DFT results

formula; space group; functional; ΔHf [eV atom⁻¹]
GaScSeTe₂; R3̄m, rhombohedral; r2SCAN+rVV10; -0.89
TiTaCu₂Ge₄; P4mm, tetragonal; r²SCAN; -0.27
TlZnF₃; Pm3̄m, cubic; r²SCAN; -2.35
K₂SnNbO₆; Fm3̄m, cubic; GGA-PBEsol; -2.05
Ti2TaNbCu8; C2/m; PET-OMat-S (machine-learned potential); -0.06
TaCu3; Pm-3m; OFR2; 0.36
Pd₃Ag₃Sn₂; P6̄m2, hexagonal; r2SCAN+rVV10; -0.24
TiCoRuCu; F4̄3m, cubic; MACE-MPA-0 (machine-learned potential); -0.11